DFT results

ZnSnI4Br2, nanosheet / PBEsol (remark: doubtful: the cell and its end members may not have kept one structure) / E_mix (reference: ZnSnBr6 and ZnSnI6 sheets of the same type): 4.386 meV atom⁻¹